Fm-3m Au(110) on F-43m CdS(110) | r2SCAN+rVV10 (remark: this method failed a lab check: work of separation) | work of separation: 1.16 J/m²
film of SrS(100) on YF3(010) | r2SCAN+rVV10 | work of separation: 0.501 J/m² | shortest distance across: 2.49 Å | interface dipole: -0.105 eV
Ta(110)/AlAs(110) contact | r2SCAN+rVV10 with HSE06 band edges (remark: this method failed a lab check: a barrier's change between two metals on one substrate) | electron barrier: 0.726 eV | hole barrier: 1.25 eV
SrCuScTe3 in No. 63 | DFT (r2SCAN) | bulk modulus: 44 GPa
film of Sn(100) on Ir4Si5(001) | r2SCAN+rVV10 | work of separation: 1.88 J/m² | shortest distance across: 2.70 Å | contact potential: -0.698 eV
MgWO4(110) on ferroelectric orthorhombic HfO2(110) | r2SCAN+rVV10 with HSE06 band edges | valence offset (film less substrate): -0.512 eV | conduction offset (film less substrate): -1.74 eV
Pa2VS6 in No. 12 | r2SCAN+rVV10 | magnetic moment: 0.00 μB/atom
film of Sn(110) on Cu6Sn5(001) | r2SCAN+rVV10 | work of separation: 1.48 J/m² | shortest distance across: 2.57 Å | contact potential: 0.0783 eV
Pm-3m LaZn(110) on P-4m2 CdZnTe2(100) [zincblende (110)] | r2SCAN+rVV10 with HSE06 band edges (remark: this method failed a lab check: a barrier's change between two metals on one substrate) | electron barrier: 0.417 eV | hole barrier: 1.11 eV
Re(0001)/GaSe(0001) (P63/mmc) contact, coincidence cell 2 | r2SCAN+rVV10 with HSE06 band edges (remark: this method failed a lab check: a barrier's change between two metals on one substrate) | electron barrier: 0.541 eV | hole barrier: 1.25 eV
AlP0.875Sb0.125/Hg0.125Mg0.875S on Ge(110) | HSE06 + spin-orbit coupling | hole barrier from the first layer into the second: 1.80 eV | calculated first layer's gap: 1.68 eV | calculated second layer's gap: 3.42 eV
Pnma Ca3SiO(100) on Fm-3m CaF2(110) | r2SCAN+rVV10 with HSE06 band edges | valence offset (film less substrate): 7.71 eV | conduction offset (film less substrate): -1.23 eV
Ta2Ga in No. 136 | DFT (r2SCAN) | magnetic moment: 0.00 μB/atom
Ta5Ga2Si in No. 140 | DFT (r2SCAN) | volume: 16.3 Å³/atom
P63/mcm Ti5Si3(10-10) on R-3c AlF3(01-12) | r2SCAN+rVV10 (remark: this method failed a lab check: work of separation) | work of separation: 1.25 J/m²
YOBr on PtSe2 | HSE06 with r2SCAN's spin-orbit shift | calculated lower sheet's gap: 1.74 eV | calculated upper sheet's gap: 5.89 eV
P-4m2 AlInP2(100) [zincblende (110)] on Pm-3m BaSnO3(100), fit 4 | r2SCAN+rVV10 | work of separation: 1.64 J/m² | shortest distance across: 1.73 Å | interface dipole: 0.732 eV
Im-3m Li(100) on I4/mcm Fe2B(001) | r2SCAN+rVV10 | work of separation: 2.68 J/m² | shortest distance across: 2.33 Å | contact potential: -2.52 eV
Xe(110) on Sr2B2O5(001) | r2SCAN+rVV10 with HSE06 band edges | valence offset (film less substrate): -1.88 eV | conduction offset (film less substrate): -1.07 eV
γ-titanium aluminide | DFT (r2SCAN) | bulk modulus: 114 GPa [measured: TiAl (γ, P4/mmm): bulk modulus = 110 GPa (298 K)]
amorphous La2Si2O7 on 4H-SiC | DFT (r2SCAN) (remark: a learned potential made the glass) | insulator density: 4.48 g/cm³ | insulator's optical permittivity: 3.16
Y6CN2 in No. 12 | DFT (r2SCAN) | formation energy: -0.97 eV/atom
Cu3Au(111) on a ZrO2(001) (baddeleyite type) substrate | r2SCAN+rVV10 | spacing: 1.94 Å
Al(100)/t-ZrO2(100) contact, coincidence cell 4 | r2SCAN+rVV10 with HSE06 band edges (remark: this method failed a lab check: a barrier's change between two metals on one substrate) | electron barrier: 0.920 eV | hole barrier: 4.77 eV [measured: Al on ZrO2: Schottky barrier for electrons = 1.6 eV (film, internal photoemission)]